Crystal; Space group; Theory; Result
tetragonal LaMg4Zn; P4/mmm; AM05; mean atomic volume 23.0 Å³/atom
tetragonal Ga2LaTi2; I4/mmm; r2SCAN+rVV10; net magnetic moment μ 0.47 μ_B/atom